| Compound | Symmetry | Method | Remark | InGaN₂–InGaAs₂ mixing energy (Pmc21 endmembers as reference) [meV/atom] |
|---|---|---|---|---|
| InGaAsN | Pmc21 | r2SCAN | doubtful: it includes the strain energy of another functional's geometry | 107.3 |